Simulation summary

Ta$_{5}$Nb$_{2}$ (I4/mmm, tetragonal) by r²SCAN -> volume 18 Å³ per atom
Pb$_{6}$Se$_{5}$Te (C2/m, monoclinic), at 2 GPa by SevenNet-0 (machine-learned potential) -> volume 30 Å³ per atom